Formula	Symmetry	Case	Method	Remark	Result
Mn3Ni2	P4/mmm, No. 123	(101)-oriented surface, 10.8 Å film	HSEsol	doubtful: it includes the strain energy of another functional's geometry	E_surf 1.8 J m-2
Pd3Ga	P63/mmc, No. 194	-	r²SCAN-L	-	volume 15 A^3/atom